Simulation summary

With r2SCAN+U, we obtain for tetragonal cobalt sulfate (CoSO4) [I-4] a splitting between the top valence band and the next same-spin band of 0.20 eV. With r2SCAN+U+rVV10, we obtain for Rb2CoBr4 [Pnma] a splitting between the top valence band and the next same-spin band of 0.00 eV. With DFT (r2SCAN), we obtain for Gd2RuO6 [C2/c] a splitting between the top valence band and the next same-spin band of 0.01 eV. Calculations on rhombohedral Mg2Al3MoS8 [R-3m] with DFT (r2SCAN) yield a splitting between the top valence band and the next same-spin band of 0.00 eV. With r2SCAN+U+rVV10, we obtain for orthorhombic Tl3V2Cl7 [Cmmm] a splitting between the top valence band and the next same-spin band of 0.00 eV. Calculations on orthorhombic MgMnO3 [Pnma] with r2SCAN+U yield a splitting between the top valence band and the next same-spin band of 0.11 eV. With DFT (r2SCAN), we obtain for orthorhombic Y2BiRuO8 [Cmmm] a splitting between the top valence band and the next same-spin band of 0.16 eV. With r2SCAN+U, we obtain for kieserite-type CoSeO4·H2O a splitting between the top valence band and the next same-spin band of 0.00 eV. Calculations on trigonal Cs3Ag2CdF9 [P-3m1] with DFT (r2SCAN) yield a splitting between the top valence band and the next same-spin band of 0.08 eV. With r2SCAN+rVV10, we obtain for orthorhombic RbGdHgTe3 [Cmcm] a splitting between the top valence band and the next same-spin band of 0.10 eV. Calculations on monoclinic Ga2V4O9 [C2/c] with r2SCAN+U yield a splitting between the top valence band and the next same-spin band of 0.00 eV. With r2SCAN+rVV10, we obtain for triclinic C24H34CoN2O10 [P-1] a splitting between the top valence band and the next same-spin band of 0.04 eV and a ΔE to VB top of opposite spin of 0.29 eV. Calculations on Sr3CrSn2O9 [C2/m] with r2SCAN+U yield a splitting between the top valence band and the next same-spin band of 0.02 eV. Calculations on monoclinic KYb(C2O4)2·4H2O [C2/c] with r2SCAN+rVV10 yield a splitting between the top valence band and the next same-spin band of 0.05 eV. Calculations on triclinic C22H34N2Ni2O20 [P-1] with r2SCAN+rVV10 yield a splitting between the top valence band and the next same-spin band of 0.02 eV and a ΔE to VB top of opposite spin of 0.02 eV. With r2SCAN+U, we obtain for trigonal NaCeSnCl6 [P-31c] a splitting between the top valence band and the next same-spin band of 0.00 eV and a ΔE to VB top of opposite spin of 0.67 eV. With DFT (r2SCAN), we obtain for CuSn(SO4)2 [P-1] a splitting between the top valence band and the next same-spin band of 0.44 eV. Calculations on monoclinic Tl2WI2Cl4 [C2/m] with r2SCAN+U+rVV10 yield a splitting between the top valence band and the next same-spin band of 0.03 eV. With r2SCAN+U, we obtain for monoclinic Cs2NaMnF6 [C2/m] a splitting between the top valence band and the next same-spin band of 0.20 eV and a ΔE to VB top of opposite spin of 2.06 eV. With DFT (r2SCAN), we obtain for monoclinic Ce2MnO2Te2 [C2/m] a splitting between the top valence band and the next same-spin band of 0.00 eV. With r2SCAN+U, we obtain for NiV2Te2O10 [P-1] a splitting between the top valence band and the next same-spin band of 0.23 eV. With DFT (r2SCAN), we obtain for monoclinic GdMoO4Cl [C2/m] a splitting between the top valence band and the next same-spin band of 0.21 eV. Calculations on rhombohedral KOs(PO4)2 [R-3] with DFT (r2SCAN) yield a splitting between the top valence band and the next same-spin band of 0.38 eV. Calculations on monoclinic Li2EuGeO2S2 [C2] with DFT (r2SCAN) yield a splitting between the top valence band and the next same-spin band of 0.00 eV and a ΔE to VB top of opposite spin of 2.97 eV. With r2SCAN+rVV10, we obtain for triclinic C14H14Mn2N2O16P2 [P-1] a splitting between the top valence band and the next same-spin band of 0.06 eV. With r2SCAN+U, we obtain for Th2S3-type titanium(III) oxide a splitting between the top valence band and the next same-spin band of 0.00 eV. Calculations on rhombohedral CsZn2NpCl8 [R-3] with r2SCAN+rVV10 yield a splitting between the top valence band and the next same-spin band of 0.10 eV and a ΔE to VB top of opposite spin of 1.64 eV. Calculations on rhombohedral Gd7RuI12 [R-3] with r2SCAN+rVV10 yield a splitting between the top valence band and the next same-spin band of 0.07 eV. Calculations on monoclinic Ag2Ru2O7 [C2/m] with DFT (r2SCAN) yield a splitting between the top valence band and the next same-spin band of 0.02 eV. Calculations on Sr2Pb2Cu3CmO8 [P2/m] with DFT (r2SCAN) yield a splitting between the top valence band and the next same-spin band of 0.02 eV. Calculations on trigonal RbPbNpCl6 [P-31c] with r2SCAN+rVV10 yield a splitting between the top valence band and the next same-spin band of 0.00 eV and a ΔE to VB top of opposite spin of 2.32 eV. Calculations on Sr2CrWO6 [I4/mmm] with r2SCAN+U yield a splitting between the top valence band and the next same-spin band of 1.61 eV.